Relaxed structures from a DFT study of Pt on Al's site in AlN (P63mc)

They can include metastable forms, forms that only their symmetry keeps from distorting, and reference structures, such as a clean host or a free molecule. Many lattices were held, and may come from another functional. Learned potentials proposed many of the starting structures, and made any amorphous part.

A supercell with the defect (79 Al, 80 N and 1 Pt atoms, charge +2, net moment 1 μB), relaxed in HSE06:
160
Lattice="-12.4285 0 0 6.2142 -5.3817 9.9579 -1.5536 13.4542 0" pbc="T T T"
Al -6.211 1.798 0.001
Al -3.134 1.809 0.001
Al -12.52 1.871 0.032
Al -9.274 1.853 0.026
Al -10.882 4.493 0.002
Al -7.758 4.494 0.009
Al -4.667 4.489 0.01
Al -1.575 4.505 0.003
Al -9.306 7.148 0.008
Al -12.43 7.153 0
Al -6.21 7.174 0.012
Al -3.116 7.169 0.008
Al -10.849 9.75 0.034
Al -7.754 9.849 0.008
Al -1.547 9.789 0.027
Al -4.661 9.861 0.009
Al -9.241 12.572 0.028
Al -6.207 12.561 0.002
Al -3.169 12.607 0.028
N -10.86 -0.89 1.8
N -7.758 -0.897 1.898
N -4.657 -0.896 1.897
N -1.555 -0.888 1.899
N -9.318 1.8 1.898
N -6.219 1.79 1.897
N -3.112 1.794 1.897
N -0.017 1.806 1.904
N -10.878 4.481 1.9
N -7.767 4.486 1.912
N -4.663 4.487 1.913
N -1.559 4.487 1.9
N -9.314 7.165 1.913
N -6.212 7.175 1.922
N -3.11 7.175 1.911
N -0.001 7.172 1.9
N -10.87 9.846 1.906
N -7.762 9.863 1.911
N -4.659 9.868 1.911
N -1.548 9.86 1.9
Al -10.882 0.949 2.473
Al -7.763 0.902 2.5
Al -4.663 0.899 2.493
Al -1.567 0.908 2.506
Al -9.323 3.602 2.499
Al -6.214 3.584 2.492
Al -3.108 3.588 2.492
Al -0.007 3.606 2.502
Al -10.875 6.275 2.492
Al -7.761 6.276 2.507
Al -4.661 6.277 2.504
Al -1.554 6.277 2.494
Al -9.308 8.955 2.499
Al -6.21 8.967 2.503
Al -3.112 8.964 2.498
Al 0.002 8.954 2.506
Al -10.833 11.63 2.474
Al -1.584 11.643 2.472
Al -7.753 11.657 2.496
Al -4.667 11.661 2.497
N -9.335 -1.787 4.358
N -6.216 -1.787 4.388
N -3.104 -1.789 4.39
N 0.013 -1.786 4.357
N -7.771 0.898 4.388
N -4.661 0.897 4.389
N -1.553 0.898 4.391
N 1.551 0.885 4.358
N -9.325 3.586 4.393
N -6.215 3.581 4.391
N -3.102 3.583 4.389
N 0.002 3.587 4.394
N -7.759 6.282 4.433
N -4.662 6.28 4.428
N -1.55 6.276 4.393
N 1.553 6.277 4.391
N -9.326 8.973 4.393
N -6.214 8.968 4.426
N -3.103 8.974 4.394
N -0.002 8.968 4.394
Al -7.773 -0.892 4.973
Al -4.661 -0.892 4.981
Al -1.549 -0.891 4.975
Al 1.553 -0.894 4.984
Al -9.325 1.79 4.975
Al -6.214 1.786 4.98
Al -3.108 1.79 4.982
Al -0.002 1.794 4.978
Al -7.768 4.466 4.974
Al -4.657 4.462 4.967
Al -1.552 4.48 4.982
Al 1.551 4.484 4.983
Al -9.335 7.181 4.972
Al -6.207 7.178 4.981
Al -3.09 7.179 4.973
Al 0.001 7.172 4.98
Al -7.782 9.879 4.969
Al -4.649 9.878 4.974
Al -1.548 9.871 4.977
Al 1.546 9.87 4.974
N -6.237 -3.571 6.867
N -3.1 -3.577 6.879
N -0.003 -3.583 6.876
N 3.098 -3.579 6.872
N -7.782 -0.894 6.87
N -4.663 -0.9 6.88
N -1.546 -0.899 6.872
N 1.549 -0.896 6.875
N -6.216 1.784 6.88
N -3.103 1.781 6.88
N 0.005 1.791 6.875
N 3.099 1.79 6.874
N -7.766 4.47 6.88
N -4.654 4.453 6.869
N -1.551 4.479 6.884
N 1.556 4.485 6.884
N -9.331 7.185 6.877
N -3.09 7.177 6.879
N 0.003 7.177 6.88
N -6.2 7.181 7.025
Al -4.599 6.228 7.397
Al -7.81 6.254 7.392
Al -6.228 9.044 7.4
Al -6.228 -1.772 7.46
Al -3.101 -1.775 7.461
Al 0 -1.791 7.473
Al 3.099 -1.787 7.47
Al -7.776 0.897 7.464
Al -4.658 0.894 7.468
Al -1.545 0.894 7.467
Al 1.55 0.896 7.475
Al -6.211 3.569 7.461
Al -3.091 3.564 7.466
Al 0.005 3.582 7.47
Al 3.098 3.576 7.464
Al -1.536 6.269 7.46
Al 1.546 6.276 7.461
Al -3.103 8.973 7.459
Al -0.004 8.973 7.461
Al 3.09 8.984 7.458
N -4.718 -4.319 9.339
N -4.538 6.147 9.339
N -7.839 6.243 9.342
N -1.572 -4.495 9.369
N 1.544 -4.488 9.364
N 4.644 -4.47 9.363
N -6.233 -1.761 9.362
N -3.107 -1.777 9.365
N -0.004 -1.796 9.374
N 3.097 -1.787 9.37
N -4.656 0.898 9.371
N -1.541 0.892 9.371
N 1.552 0.898 9.375
N 4.651 0.907 9.367
N -6.207 3.577 9.367
N -3.083 3.558 9.372
N 0.01 3.583 9.375
N 3.109 3.591 9.37
N -1.537 6.264 9.365
N 1.562 6.275 9.366
Pt -6.16 7.198 9.728
